Computed values

Ge4 Zr5 (P63/mcm, No. 193)
functional: DFT (r2SCAN)
energy of formation: -0.9 eV/atom

Mn5Si3-type Zr5Si3 (P63/mcm, No. 193)
functional: DFT (PBE)
energy of formation: -0.8 eV/atom
experiment: formation enthalpy -613 kJ/mol, or -0.794 eV/atom

Bi1 Br6 Cs2 Na1 (Fm-3m, No. 225)
functional: r²SCAN+rVV10
energy of formation: -1.6 eV/atom

stannite-type Cu2CdSnTe4
functional: r²SCAN+rVV10
energy of formation: -0.2 eV/atom

Te3 Y2 (P21/m, No. 11)
functional: r²SCAN+rVV10
energy of formation: -1.6 eV/atom

F1 Fe1 O1 (Pmn21, No. 31)
functional: r²SCAN+U+rVV10
energy of formation: -2.1 eV/atom

Ba1 N1 O3 Re1 (P-1, No. 2)
functional: hybrid DFT (HSE06)
energy of formation: -1.8 eV/atom

Cl1 Fe2 H1 O3 (Pmn21, No. 31)
functional: r²SCAN+U+rVV10
energy of formation: -1.4 eV/atom

Bi1 Ca1 Cl1 O2 (Cmcm, No. 63)
functional: r²SCAN+rVV10
energy of formation: -2.3 eV/atom

Cs1 Fe2 O4 (I-4, No. 82)
functional: r²SCAN+U
energy of formation: -1.5 eV/atom

Cu1 O4 Se1 (P4/n, No. 85)
functional: DFT (r2SCAN)
energy of formation: -0.6 eV/atom
experiment: Cu1 O4 Se1 (phase not stated): formation enthalpy -480.33 kJ/mol, or -0.82971 eV/atom (single crystal, 298 K, solution calorimetry)

La2 Os1 Ru1 Si2 (P-4m2, No. 115)
functional: DFT (r2SCAN)
energy of formation: -0.8 eV/atom

Cs1 Ge1 I3 (R3m, No. 160)
functional: hybrid DFT (HSE06)
energy of formation: -0.9 eV/atom

Be2VF7 (Imma)
functional: r²SCAN+U
energy of formation: -3.3 eV/atom

Fe3 La1 O9 Sr2 (P-3m1, No. 164)
functional: DFT (r2SCAN)
energy of formation: -2.5 eV/atom

B1 Os1 P5 (Pc, No. 7)
functional: DFT (r2SCAN)
energy of formation: -0.4 eV/atom